| Formula | Space group | Method | Remark | Electron effective mass [electron masses] |
|---|---|---|---|---|
| Au$_{3}$AsS$_{3}$ | R3c | DFT-LDA | doubtful | 0.25 |